Q: What does r²SCAN give for ordered LaIn1.5Ga0.5 in Fmmm, no. 69?
A: The formation energy per atom is -0.7 eV per atom.

Q: What does r²SCAN give for BaSrZn2 in P4/mmm?
A: The real part of the dielectric function at 633 nm is -7.3 and the imaginary part of the relative permittivity at 633 nm is 12.

Q: What does r²SCAN give for TaPt3 in P21/m?
A: The elastic shear modulus is 111 GPa, the Young's modulus is 294 GPa, the Poisson's ratio ν is 0.33, the density is 20.4 g/cm^3, the bulk modulus of elasticity is 285 GPa and the universal anisotropy index A^U is 0.29.

Q: What does r²SCAN give for Sc3ZnIn in Cmcm, no. 63?
A: The bare plasma frequency ω_pl is 2.88 eV, the root-mean-square Fermi velocity is 3.71 ×10⁵ m/s, the electrical resistivity times electron MFP is 24.0 ×10⁻¹⁶ Ω m², the minimum plasma frequency is 1.42 eV, the largest principal plasma frequency is 3.43 eV and the ρ × λ (best axis) is 17.5 ×10⁻¹⁶ Ω m².

Q: What does r²SCAN+rVV10 give for BaAg5Se4 in Immm, no. 71?
A: The mean ε2 over 800–2500 nm (interband only, no Drude term) is 5.0.

Task: estimate the r²SCAN result for AcP3N6 in Ibam, no. 72.
Answer: actinium 6d occupation number per atom 1.1, occupied Ac 6d band center relative to the valence band maximum -3.40 eV, actinium 5f occupation number per atom 0.4, occupied Ac 5f band center relative to the valence band maximum -2.84 eV, phosphorus 3p occupation number per atom 1.6 and occupied P 3p band center relative to the valence band maximum -6.02 eV

Task: estimate the r²SCAN result for BaRh2Sn2 in Fddd, no. 70.
Answer: orbital-resolved DOS at E_F for Ba 5d (eV⁻¹ per Ba atom) 0.42, orbital-resolved DOS at E_F for Rh 4d (eV⁻¹ per Rh atom) 0.80, orbital-resolved DOS at E_F for Sn 5s (eV⁻¹ per Sn atom) 0.045 and orbital-resolved DOS at E_F for Sn 5p (eV⁻¹ per Sn atom) 0.50

Q: What does r²SCAN give for Pt2Ga5 in C2/c?
A: The electronic density of states at the Fermi level N(E_F) is 0.18 per eV per atom.

Task: estimate the r²SCAN+rVV10 result for SrPS4 in P-1, no. 2.
Answer: conduction-band effective mass 2.60 m_0

Q: What does r²SCAN give for Mg9Cu2Al3Si7 in P-6, no. 174?
A: The V/N is 18 Å^3/atom.

Task: estimate the HSE result for C30H28B2N2O4 in P-1.
Answer: calculated smallest direct band-gap energy E_g,dir 3.38 eV and bandgap calculated with spin–orbit coupling (SOC) 3.35 eV

Task: estimate the r²SCAN+rVV10 result for C6H16F2N2O6SU in P-1, no. 2.
Answer: average QTAIM charge of N -1.15 e, average QTAIM charge of H 0.21 e, average QTAIM charge of U 3.15 e, average QTAIM charge of C 0.11 e, average QTAIM charge of O -1.24 e and average QTAIM charge of S 4.08 e